Computed values

| Compound | Symmetry | System | Functional | Remark | Result |
|---|---|---|---|---|---|
| LiCaSi2 | Pnma, No. 62 | geometry optimized at the r²SCAN level, axis convention b < a < c | r²SCAN | - | ⟨vF⟩ 4.59 ×10⁵ m/s |
| interfacial Si dangling bond (C₃ back-bonds) at nitrided SiO2 on polar 4H-SiC | - | 0.7 Å into the 4H-SiC from interface 1, the Si face, (0001), of 4H-SiC against nitrided SiO2, total charge 0, reaction: Si• + H2O → Si-OH + H | r2SCAN+rVV10 | one path at one site in one model; the bonds that change differ from those named; not checked against measurements | relative energy of the initial state (zero: separated neutral dangling bond and H2O gas molecule) -0.43 eV; relative energy of the transition state (zero: separated neutral dangling bond and H2O gas molecule) 0.35 eV; relative energy of the final state (zero: separated neutral dangling bond and H2O gas molecule) -0.44 eV |
| hydrogenated amorphous silicon carbide (SiC:H) with 42% H (modelled as Si40C44H60) | - | reaction Si-CH3 + H2 → Si-H + CH4 of one molecule with one Si-CH3 bond, at one 1.88 Å bond picked for a low transition state and for a low product, with the attacked Si bonded to 2 C and 2 Si, and the leaving C to 3 H and 1 Si at angles of 108°, 109° and 114° to the bond | r2SCAN+rVV10 | not checked against measurements; the glass is a bond-switching model | insertion energy of the intact molecule from the gas phase to a site beside the bond in the empty glass 0.52 eV |
| reaction Ti(CH3)2Cp2* → Ti(CH3)Cp2* + CH3* on Al-terminated Al3Ti(110) | - | - | RPBE//rev-vdW-DF2 | this method puts whole depositions too far uphill | reaction energy at infinite separation of the adsorbed species 0.06 eV |
| the coincidence interface of Si-terminated CoSi2(111) with Ti(0001) | - | matched at 7:12 surface cells, rotated by 10.9°, Ti strained by -2.2% and -2.2% | r²SCAN | this method missed its lab check; an idealized interface; the partner has distorted; the interface was relaxed in a higher electronic state; its electronic or magnetic state is unsure | W_adh 4.07 J/m^2 |
| t-Hf0.5Zr0.5O2:Sr (P42/nmc) with 3.12% Sr on the cation sublattice and 1.56% charge-compensating V_O on the O sublattice | - | epitaxially strained to the (111) plane of the polar phase at +2% biaxial strain, in its own lowest-energy orientation, single Zr16Hf15SrO63 SQS | HSE06 on r2SCAN+rVV10 geometries | not checked against measurements; the tetragonal cell is distorted, and is tetragonal only on average | computed band-gap energy (counting any defect levels) 5.7 eV |
| GaN(0001) surface with 75% of the surface Ga sites terminated by NH2 and 25% by NH3 | - | band of the less bonded N-H stretch of hydrogen-bonded NH2 bonded to Ga (3 modes per cell), cell area 1.0 nm² | r2SCAN+rVV10 | the slab has an unscreened polarization field | intensity-weighted harmonic frequency ΣI_iω_i/ΣI_i 3481 cm-1; harmonic frequency of the deuterated isotopologue (D replacing H) 2549 cm-1 |
| 4H-SiC (P63mc) with Al on 1.56% of the C sites (7.6×10²⁰ cm⁻³) | - | periodic array of neutral dopants, site beside 4 Si (hexagonal), at the undoped r2SCAN lattice, site symmetry 3m, no spin-orbit coupling | TASK on r2SCAN geometries | not checked against measurements; another form is close in energy, and other methods may prefer it | CBM weight on Al 1.6 %; CBM spin splitting (minority − majority) 0.014 eV |
| corundum (Al2O3) | - | H_i-V_O associate, charge -1, atom: O with 3 Al at 1.79 to 1.89 Å, 3.9 Å from the defect | PBEsol ΔSCF on r2SCAN geometries | such values missed their lab check | binding-energy shift of the O 1s photoemission peak from its position in the defect-free material -1.06 eV |
| SiH2Br2* → SiHBr2* + H* on the Si-terminated TaSi2(10-12) surface | - | - | harmonic transition-state theory on rev-vdW-DF2 | this method missed its lab check on barriers; it probably has a faster way to split | decadic logarithm of the forward rate coefficient in s⁻¹ at 200 °C 13.0; decadic logarithm of the forward rate coefficient in s⁻¹ at 300 °C 13.1; decadic logarithm of the forward rate coefficient in s⁻¹ at 400 °C 13.1; log10(k_rev/s⁻¹) at 300 °C, per site at unit coverages 9.9; common logarithm of the reaction probability per molecule striking the surface from the gas at 300 °C 0.0 |
| splitting of surface-bound N2H4 into 2 surface-bound NH2 fragments on the (0001) face of ruthenium already carrying 5.9 NH per square nanometer | - | surface cell area 1.02 nm² | optB88-vdW//rev-vdW-DF2 | the same calculation in rev-vdW-DF2 missed its lab check on clean surfaces' barriers; the layer rearranges into a lower form than its reference | ETS − E(separately adsorbed products) 2.01 eV |
| gas-phase dissociative electron attachment e⁻ + Si(NMe2)3(OEt) → Si(NMe2)2(OEt)⁻ + NMe2 | - | - | r2SCAN-D4//ωB97X-D3(BJ) | not checked against measurements | thermochemical reaction threshold ΔE(0 K) 2.89 eV |